{"formula": "ikunolite (Bi4S3)", "case": "neutral native Bi interstitial (Bi_{i}), calculated in a cell of 28 atoms", "xc": "rVV10", "DOS within ~0.4 eV of EF [states/eV per atom]": 0.248}
{"formula": "Pd3 Pt1 S8", "sg": "#12", "xc": "HSE06 hybrid DFT", "DOS within ~0.4 eV of EF [states/eV per atom]": 0.386}
{"formula": "Au1 Ir2 Ti2", "sg": "#127", "case": "neutral Au-on-Ir antisite defect (AuIr), calculated in a cell of 30 atoms", "xc": "r2SCAN+D3(BJ)+SOC", "DOS within ~0.4 eV of EF [states/eV per atom]": 0.547}
{"formula": "CaLaPd5P2", "sg": "P4/mmm", "case": "Hf substituting for Ca, 1 in 4", "xc": "HSE06 hybrid DFT", "DOS within ~0.4 eV of EF [states/eV per atom]": 0.212}
{"formula": "Al4 Mg1 Y1", "sg": "#164", "xc": "DFT (PBEsol)", "DOS within ~0.4 eV of EF [states/eV per atom]": 0.461}
{"formula": "Ag5 Sc1", "sg": "#123", "case": "Cu dopant on an Ag site (CuAg) (next to 10 Ag), on 1 of 20 sublattice sites", "xc": "r2SCAN meta-GGA", "DOS within ~0.4 eV of EF [states/eV per atom]": 0.412}
{"formula": "Sc4AsSbBi2", "sg": "P2/m", "case": "S substituting for Sb, 1 in 4", "xc": "r2SCAN meta-GGA", "DOS within ~0.4 eV of EF [states/eV per atom]": 0.244}
{"formula": "B1 La2 Pd4 Pt2", "sg": "#139", "case": "neutral native La interstitial (La_{i}), calculated in a cell of 36 atoms", "xc": "r2SCAN meta-GGA", "DOS within ~0.4 eV of EF [states/eV per atom]": 0.366}